DFT results

compound	case	method	remark	max. Cl depth relative to the highest host atom (positive below, negative above) [Å]	distance of closest approach between the projectile and any F atom [Å]	distance of closest approach between the projectile and any Hf atom [Å]	distance of closest approach between the projectile and any O atom [Å]	energy of the most energetic O recoil in the target [eV]	energy of the most energetic Hf recoil in the target [eV]
fluorinated m-HfO2(-111) slab with F coverage of 18.3 nm⁻²	one impact of a neutral 25 eV Cl atom, impinging normally, impact parameters 1.14 Å (F, 1.0 Å above the top) and 1.30 Å (Hf, 0.5 Å below the top), slab 0 K	r2SCAN molecular dynamics	one trajectory, not a mean	-0.22	1.57	1.89	1.94	1.07	1.89